DFT results

amorphous form of InGaZnO4, O atom (neighbours Ga at 1.87 Å (which has 5 O), In at 1.99 Å (5 O), In at 2.17 Å (6 O); 2.56 Å from the defect) at an O vacancy (charge +2; the missing O was bonded to 2 In and 2 Ga; nearest metals In at 2.2 Å, Ga at 2.3 Å, Ga at 2.4 Å, In at 2.7 Å and Ga at 3.3 Å)
functional: r2SCAN with half a core hole
remark: such values missed their lab check; a learned potential made the glass
shift of the onset of the O K-edge absorption (relative to the same atom without the defect): -0.71 eV
shift of the centroid of the O K-edge absorption (relative to the same atom without the defect): -0.15 eV